Computed values

| Compound | Case | Functional | Remark | Result |
|---|---|---|---|---|
| SiO2 layer on the (001) surface of silicon | O atom (bonded to 2 Si at 1.59 to 1.66 Å with an angle of 152°; 3.5 Å from the defect's centre; 0.7 Å into the Si from the interface) at P on Si's site with added H (charge +2; 2.7 Å into the Si from the interface) in a stack | HSE06 ΔSCF | atoms' shifts narrowly missed their lab check; one small model of the interface; includes this model's interface dipole | core-level O 1s binding-energy shift (relative to the mean line inside the amorphous SiO2 without the defect) 0.05 eV |
| cubic diamond (C) | substitutional molybdenum atom (Mo_C), RTA at 300 K, 1×10²⁰ cm⁻³ defects in the +2 charge state, Mo displaced from the lattice site on relaxation, without phonon–carrier scattering | r2SCAN + T-matrix and Boltzmann transport | this method missed its lab check on dopants that give free carriers | phonon frequency (below which 50% of the heat is carried) 5.0 THz; phonon mean free path (below which 50% of the heat is carried) 560 nm |